crystal; system; functional; remark; n-type SBH modulation by the interfacial dopant, relative to the undoped contact [eV]
S in place of Si at the interface of C54-TiSi2(311) on Si(111); 0.43×10¹⁴ per cm²; r2SCAN; "an idealized interface; this method failed its lab check"; -0.01